DFT results

aqueous reaction H3PO4 + Al(OH)2(NHAl(OH)2(H2O))(H2O) → P(O)(OH)2(OAl(OH)2(H2O)) + Al(OH)2(NH2)(H2O), in pure water, 1 M undissociated molecules, continuum solvation only by DLPNO-CCSD(T)/CBS//B3LYP-D4 plus ωB97M-V/SMD solvation (remark: checked against only a few measurements) → free-energy change ΔG from reactants to products at 25 °C -77.5 kJ/mol